Relaxed structures from a DFT study of interstitial O near the interface of SiO2 on the polar faces of 4H-SiC

They can include metastable forms and reference structures, such as a clean host or a free molecule. Learned potentials proposed many of the starting structures, and made any amorphous part.

A periodic cell (C182H16O127Si240, charge -1, net moment 1 μB), relaxed in HSE06:
565
Lattice="10.6704 11.089 0 -11.524 11.089 0 -0.8096 0.6209 25.9901" pbc="T T T"
C 4.048 4.637 0.52
C 3.629 15.721 0.511
C 3.159 7.627 0.638
C 2.736 18.716 0.641
C 0.96 5.302 0.736
C -4.95 6.865 0.717
C 6.147 6.863 0.714
C -2.836 9.035 0.714
C 8.265 9.033 0.71
C -3.569 12.14 0.744
C 7.531 12.137 0.745
C -6.61 12.732 0.68
C 4.508 12.719 0.653
C 0.539 16.391 0.734
C 1.877 2.384 0.782
C -1.092 3.053 0.807
C -1.921 6.069 0.821
C 0.175 8.293 0.817
C -5.8 9.823 0.794
C 5.301 9.817 0.791
C -8.79 10.561 0.781
C 2.313 10.564 0.772
C -0.678 11.207 0.781
C 10.416 11.203 0.784
C 1.456 13.471 0.773
C -1.514 14.143 0.803
C -4.5 14.98 0.791
C 6.6 14.981 0.793
C -2.344 17.159 0.813
C -0.25 19.379 0.818
Si 2.742 5.856 1.182
Si 3.199 13.984 1.238
Si 2.322 16.941 1.179
Si -6.227 8.09 1.344
Si 4.867 8.087 1.339
Si -4.071 10.33 1.283
Si 7.028 10.328 1.281
Si -7.91 13.995 1.258
Si -5.797 16.22 1.303
Si 5.303 16.219 1.303
Si 0.597 3.583 1.401
Si -2.367 4.322 1.405
Si -0.234 6.588 1.447
Si -3.251 7.325 1.359
Si 1.888 8.822 1.353
Si -1.125 9.504 1.384
Si -7.073 11.046 1.379
Si 4.03 11.043 1.369
Si -10.074 11.753 1.398
Si 1.027 11.752 1.393
Si -4.937 13.268 1.364
Si 6.164 13.265 1.362
Si 0.176 14.669 1.397
Si -2.792 15.41 1.398
Si -0.658 17.674 1.446
Si -3.678 18.412 1.354
Si 1.462 19.907 1.359
Si -1.551 20.589 1.387
Si -1.897 12.457 1.509
Si 9.199 12.456 1.512
C 2.745 5.844 3.133
C 2.321 16.932 3.131
C -3.227 7.321 3.242
C -6.224 8.074 3.226
C 4.873 8.073 3.223
C 1.9 8.807 3.24
C -4.069 10.315 3.201
C 7.031 10.314 3.198
C 4.032 11.037 3.248
C -4.935 13.242 3.248
C 6.164 13.241 3.246
C -7.911 13.99 3.179
C 3.192 13.987 3.167
C -5.802 16.201 3.203
C 5.296 16.201 3.203
C -3.652 18.408 3.237
C 1.474 19.894 3.244
C 0.613 3.61 3.277
C -2.367 4.358 3.275
C -0.226 6.573 3.299
C -1.103 9.523 3.266
C -7.068 11.037 3.255
C -10.061 11.758 3.275
C 1.038 11.758 3.27
C -1.926 12.479 3.343
C 9.171 12.478 3.345
C 0.19 14.698 3.272
C -2.792 15.447 3.269
C -0.651 17.66 3.298
C -1.529 20.61 3.267
Si 2.335 4.129 3.832
Si 4.443 6.342 3.827
Si -4.51 8.574 3.842
Si 6.588 8.572 3.837
Si 4.879 14.477 3.849
Si 1.913 15.214 3.826
Si 4.018 17.431 3.829
Si 0.206 1.897 3.931
Si -0.657 4.846 3.9
Si -3.665 5.596 3.861
Si 1.493 7.074 3.856
Si -1.521 7.806 3.893
Si -7.495 9.308 3.875
Si 3.602 9.308 3.868
Si 0.614 10.027 3.885
Si -2.376 10.752 3.905
Si 8.722 10.751 3.905
Si -5.358 11.519 3.87
Si 5.741 11.519 3.866
Si -8.345 12.269 3.867
Si 2.755 12.268 3.861
Si -0.22 12.985 3.927
Si -3.23 13.723 3.896
Si 7.867 13.723 3.898
Si -6.22 14.478 3.851
Si -1.082 15.933 3.897
Si -4.091 16.685 3.857
Si 1.068 18.16 3.858
Si -1.946 18.893 3.892
Si 0.187 21.115 3.888
C 2.341 4.126 5.739
C 4.451 6.344 5.728
C 1.492 7.074 5.749
C -4.51 8.566 5.739
C 6.589 8.566 5.734
C -6.214 14.47 5.747
C 4.884 14.47 5.747
C 1.916 15.214 5.736
C -4.084 16.685 5.746
C 4.025 17.433 5.732
C 0.199 1.897 5.802
C -0.657 4.85 5.775
C -3.658 5.596 5.75
C -1.515 7.808 5.773
C -7.492 9.304 5.766
C 3.606 9.305 5.76
C 0.619 10.03 5.776
C -2.376 10.755 5.783
C 8.723 10.754 5.783
C -5.357 11.506 5.759
C 5.742 11.506 5.756
C -8.342 12.262 5.766
C 2.756 12.263 5.761
C -0.228 12.987 5.799
C -3.23 13.721 5.774
C 7.868 13.721 5.776
C -1.082 15.938 5.773
C 1.067 18.161 5.751
C -1.94 18.896 5.772
C 0.193 21.118 5.78
Si 0.639 3.629 6.385
Si -2.371 4.361 6.376
Si 2.761 5.844 6.383
Si -0.217 6.579 6.372
Si -3.235 7.328 6.365
Si -6.214 8.067 6.375
Si 4.884 8.068 6.368
Si 1.906 8.799 6.388
Si -1.089 9.532 6.4
Si -4.084 10.278 6.399
Si 7.014 10.277 6.396
Si -7.062 11.026 6.395
Si 4.036 11.027 6.39
Si -10.043 11.757 6.408
Si 1.054 11.758 6.405
Si -1.947 12.484 6.388
Si 9.151 12.484 6.389
Si -4.94 13.226 6.38
Si 6.157 13.226 6.38
Si -7.913 13.982 6.39
Si 3.185 13.981 6.389
Si 0.213 14.717 6.383
Si -2.797 15.45 6.374
Si -5.796 16.2 6.359
Si 5.3 16.2 6.364
Si 2.336 16.932 6.386
Si -0.643 17.666 6.373
Si -3.66 18.417 6.36
Si 1.48 19.886 6.394
Si -1.514 20.62 6.402
C -0.21 6.582 8.244
C -3.235 7.333 8.237
C -2.79 15.446 8.248
C -5.796 16.2 8.238
C 5.299 16.201 8.245
C -0.635 17.67 8.246
C -3.658 18.422 8.232
C 0.647 3.629 8.259
C -2.365 4.358 8.251
C 2.761 5.842 8.276
C -6.21 8.064 8.267
C 4.89 8.065 8.259
C -9.188 8.797 8.281
C 1.909 8.798 8.274
C -1.086 9.535 8.281
C -4.083 10.28 8.287
C 7.017 10.281 8.284
C -7.061 11.021 8.289
C 4.037 11.023 8.282
C -10.043 11.76 8.295
C 1.054 11.76 8.29
C -1.946 12.479 8.257
C 9.152 12.481 8.258
C -4.942 13.214 8.26
C 6.155 13.216 8.259
C -7.909 13.974 8.286
C 3.188 13.975 8.285
C 0.221 14.717 8.258
C 2.334 16.929 8.282
C -1.51 20.624 8.283
Si -1.932 6.116 8.825
Si -1.48 14.193 8.849
Si -4.529 14.946 8.833
Si 6.567 14.947 8.837
Si -2.358 17.203 8.822
Si -1.054 3.106 8.851
Si 1.055 5.347 8.911
Si -4.932 6.831 8.891
Si -7.907 7.564 8.92
Si 3.192 7.566 8.909
Si 0.2 8.301 8.898
Si -2.8 9.046 8.903
Si -5.788 9.783 8.925
Si 5.311 9.786 8.917
Si -8.763 10.522 8.919
Si 2.335 10.524 8.912
Si -11.759 11.267 8.909
Si -0.662 11.266 8.908
Si -3.648 12.007 8.917
Si 7.45 12.008 8.916
Si -6.64 12.741 8.943
Si 4.457 12.742 8.941
Si -9.612 13.491 8.927
Si 1.485 13.489 8.927
Si -7.488 15.698 8.915
Si 3.608 15.695 8.922
Si 0.629 16.433 8.914
Si -5.355 17.919 8.88
Si -0.226 19.389 8.903
Si -3.225 20.135 8.901
C -1.038 3.094 10.709
C -1.93 6.121 10.67
C -1.466 14.178 10.706
C -4.535 14.933 10.679
C 6.561 14.936 10.684
C -2.354 17.207 10.667
C 1.057 5.343 10.815
C -4.93 6.828 10.784
C -7.901 7.564 10.822
C 3.202 7.566 10.805
C 0.198 8.293 10.781
C -2.801 9.043 10.793
C -5.786 9.782 10.826
C 5.316 9.787 10.814
C -8.766 10.523 10.804
C 2.334 10.524 10.794
C -11.761 11.274 10.797
C -0.664 11.272 10.794
C -3.643 12.01 10.823
C 7.456 12.013 10.822
C -9.612 13.5 10.829
C 1.485 13.495 10.829
C -7.48 15.697 10.817
C 3.614 15.693 10.827
C 0.63 16.426 10.821
C -5.347 17.914 10.767
C -0.228 19.381 10.79
C -3.223 20.133 10.791
C -6.641 12.739 10.869
C 4.457 12.741 10.864
Si -2.36 4.355 11.091
Si -2.786 15.44 11.088
Si -5.323 5.09 11.39
Si 2.772 5.846 11.446
Si -0.252 6.562 11.397
Si -3.212 7.297 11.386
Si 4.915 8.057 11.441
Si -9.196 8.797 11.421
Si 1.905 8.797 11.404
Si -1.081 9.539 11.39
Si -4.075 10.279 11.44
Si 7.024 10.281 11.435
Si -10.048 11.765 11.407
Si 1.05 11.76 11.408
Si -5.745 16.18 11.379
Si -0.679 17.646 11.397
Si -3.635 18.385 11.38
Si -1.506 20.63 11.392
Si -1.506 1.427 11.453
Si 0.61 3.625 11.459
Si -6.194 8.057 11.467
Si -7.071 10.997 11.483
Si 4.027 11.001 11.476
Si -1.932 12.511 11.455
Si -4.914 13.252 11.451
Si 6.182 13.253 11.451
Si -7.92 13.993 11.503
Si 3.175 13.984 11.511
Si 0.18 14.703 11.463
Si 2.341 16.928 11.458
C -2.352 4.338 12.813
C -2.776 15.422 12.81
C -5.277 5.076 13.267
C 2.795 5.865 13.343
C -0.276 6.533 13.295
C -3.194 7.265 13.276
C -9.214 8.794 13.294
C 1.893 8.793 13.265
C -1.077 9.55 13.251
C -4.076 10.278 13.324
C 7.029 10.281 13.319
C -10.043 11.768 13.261
C 1.054 11.755 13.257
C -5.697 16.167 13.252
C -0.704 17.614 13.294
C -3.611 18.352 13.271
C -1.501 20.645 13.257
C -1.508 1.454 13.424
C 0.572 3.632 13.412
C 4.945 8.049 13.356
C -6.175 8.05 13.405
C -7.073 10.98 13.404
C 4.03 10.983 13.391
C -1.937 12.535 13.424
C -4.899 13.267 13.378
C 6.2 13.266 13.378
C 0.139 14.7 13.415
C 2.362 16.942 13.36
C -7.939 14.016 13.463
C 3.154 13.998 13.476
Si -0.898 4.796 13.843
Si -3.456 5.434 13.788
Si -1.498 7.812 13.842
Si -1.324 15.872 13.843
Si -3.879 16.521 13.782
Si -1.92 18.899 13.837
Si -2.737 2.882 13.871
Si -6.537 6.292 13.927
Si 4.568 6.304 13.897
Si 1.436 7.08 13.89
Si 6.676 8.524 13.943
Si -10.475 10.046 13.88
Si 0.628 10.031 13.868
Si -2.362 10.767 13.923
Si 8.736 10.774 13.923
Si -3.161 13.964 13.869
Si 1 18.156 13.895
Si 0.23 1.878 13.988
Si -4.429 8.524 13.957
Si -7.536 9.213 14.038
Si 3.586 9.208 13.984
Si -5.349 11.521 13.969
Si 5.749 11.517 13.967
Si -8.359 12.24 13.959
Si 2.727 12.214 13.989
Si -0.195 12.937 14.008
Si -6.17 14.507 13.957
Si 4.923 14.497 13.962
Si 1.818 15.279 14.048
Si 2.253 4.216 14.051
C -2.373 4.407 15.128
C -2.802 15.491 15.126
H 1.289 7.161 15.337
H 0.84 18.233 15.342
O 4.819 6.17 15.518
O -1.566 7.934 15.468
O -10.425 10.219 15.523
O 0.672 10.154 15.499
O -2.362 10.503 15.547
O -1.973 19.031 15.465
O 0.431 1.664 15.645
O -6.294 6.151 15.554
O -4.107 8.559 15.582
O 7.01 8.56 15.569
O 3.441 8.888 15.567
O 8.748 10.511 15.55
O 5.659 11.535 15.581
O -5.459 11.552 15.584
O -8.571 12.119 15.586
O 2.497 12.063 15.609
O -6.013 14.728 15.584
O 5.09 14.711 15.588
O 2 4.552 15.657
O -7.759 8.936 15.655
O -0.005 12.685 15.651
O 1.544 15.59 15.655
Si -2.609 8.997 16.125
Si -3.025 20.09 16.116
H -2.391 4.449 16.213
Si -9.996 11.639 16.212
H -2.822 15.531 16.211
Si 1.079 11.545 16.267
Si -6.331 16.024 16.504
Si 4.749 15.985 16.525
H -0.702 1.816 17.087
Si 2.414 5.23 17.093
O 2.487 6.841 17.095
Si -8.009 8.251 17.122
Si 3.23 8.308 17.083
H -1.143 12.822 17.074
Si 1.959 16.23 17.095
O 2.025 17.846 17.091
Si 5.794 11.843 17.152
Si -5.327 11.861 17.152
O 7.021 12.882 17.327
O -4.104 12.885 17.354
O 3.43 15.645 17.389
O -7.642 15.71 17.389
O -5.237 16.37 17.634
O -4.853 5.232 17.679
O 4.723 8.099 17.684
O -2.37 8.955 17.684
O -6.667 12.579 17.732
O 4.459 12.569 17.718
O -2.749 20.034 17.68
O -6.56 8.198 17.82
O 1.077 11.367 17.843
O -9.877 11.503 17.81
O -1.082 1.598 17.946
O -5.066 10.429 17.869
O 6.086 10.422 17.878
O -1.536 12.633 17.934
O 2.536 9.416 17.958
O -9.013 9.11 18.06
O 1.518 4.67 18.319
O 1.059 15.699 18.326
Si -2.926 13.24 18.404
Si 8.171 13.285 18.385
O -2.398 3.819 18.519
O -2.812 14.862 18.537
Si 5.605 9.056 18.627
Si -5.521 9.093 18.666
O -2.572 17.56 18.673
O -2.182 6.525 18.807
O 0.58 8.645 18.947
Si -9.619 10.334 18.929
Si -3.102 19.072 18.928
Si -2.686 8.059 18.985
Si 1.334 10.124 18.993
O -4.308 8.126 19.089
Si -6.997 13.345 19.127
Si 4.065 13.256 19.134
O -4.693 19.195 19.091
O 2.51 13.681 19.234
Si -5.651 16.154 19.227
Si -5.267 4.982 19.269
O -8.553 13.749 19.26
O -6.057 14.604 19.401
Si -2.446 5.097 19.524
O 4.994 14.525 19.453
Si -2.836 16.174 19.481
Si 1.875 3.778 19.636
Si 1.423 14.789 19.636
H 4.355 16.983 19.719
H -6.697 17.06 19.689
O -0.353 21.129 19.654
O -3.348 12.538 19.801
O 7.753 12.579 19.78
O -0.036 10.592 19.95
O 4.839 9.494 19.957
O -6.25 9.588 20.007
O -4.313 16.344 20.119
O 0.514 3.073 20.16
O -3.932 5.194 20.156
O -8.599 10.686 20.153
O 4.42 12.164 20.249
O 0.054 14.126 20.178
O -2.04 8.745 20.267
O 2.425 10.479 20.25
O -6.593 12.29 20.271
O -2.401 19.634 20.254
Si 3.967 10.661 20.645
O -1.376 4.843 20.7
Si -7.055 10.805 20.667
O -1.752 15.99 20.656
Si -1.416 20.771 20.813
O 2.425 4.699 20.879
Si -1.052 9.859 20.92
O 1.994 15.724 20.868
Si -0.524 3.606 21.295
O 9.223 10.947 21.293
Si 8.247 12.245 21.273
Si -2.923 12.311 21.338
Si -0.971 14.718 21.289
O -2.049 10.983 21.564
O -1.518 2.423 21.743
O -2.036 13.612 21.746
O 1.028 6.723 21.783
O 0.645 17.787 21.768
O -0.299 9.056 22.131
O -0.639 20.113 22.077
Si 1.635 5.277 22.178
O 4.528 10.625 22.187
O -6.618 10.734 22.226
O 6.917 12.018 22.192
O -4.286 12.194 22.23
Si 1.227 16.322 22.168
O 0.412 4.225 22.488
O -0.029 15.318 22.488
Si 0.165 7.673 22.764
Si -0.217 18.726 22.763
Si 5.604 11.497 23.023
Si -5.514 11.568 23.083
O -1.138 6.798 23.233
O -1.539 17.889 23.226
O 2.52 5.515 23.517
O 2.111 16.558 23.506
O 4.775 12.628 23.809
O -6.344 12.635 23.931
O -2.274 4.464 24.133
O 1.124 7.936 24.061
O -2.695 15.56 24.135
O 0.729 19.005 24.054
O -7.436 14.792 24.25
O -1.347 2.035 24.349
O -6.029 6.004 24.327
O -7.163 8.201 24.292
O -4.425 8.248 24.313
O 3.92 8.181 24.292
O -4.922 10.652 24.263
O 6.157 10.651 24.281
O -1.774 13.125 24.339
O 3.728 14.787 24.252
O -6.459 17.081 24.333
O -4.858 19.333 24.309
O -8.725 10.127 24.36
O 2.386 10.127 24.361
O -2.382 10.373 24.389
O -11.114 11.238 24.361
O -0.002 11.261 24.359
O -8.941 12.69 24.409
O 2.194 12.687 24.391
O -2.824 21.469 24.362
Si -1.511 5.881 24.492
Si -1.927 16.972 24.49
Si -7.864 16.272 24.617
Si 3.256 16.255 24.612
Si 3.662 13.283 24.749
Si -5.786 7.521 24.841
Si 5.304 7.516 24.837
Si -8.659 8.572 24.783
Si 2.423 8.568 24.774
Si -3.789 9.681 24.845
Si 7.298 9.679 24.843
Si -7.49 13.307 24.797
Si -9.617 11.324 24.931
Si 1.498 11.332 24.918
Si -1.468 11.634 24.907
Si 9.619 11.63 24.912
Si -2.309 3.126 25.073
Si -2.731 14.215 25.069
O -0.107 5.661 25.318
O -0.524 16.754 25.315
O -2.549 6.762 25.381
O -4.081 13.238 25.361
O 7.009 13.239 25.361
O -2.959 17.864 25.374
H 0.988 3.015 25.678
H -0.652 8.866 25.713
H 4.463 10.45 25.689
H -6.638 10.458 25.691
H 0.563 14.099 25.67
H -5.281 15.587 25.687
H 5.821 15.588 25.689
H -1.077 19.955 25.714
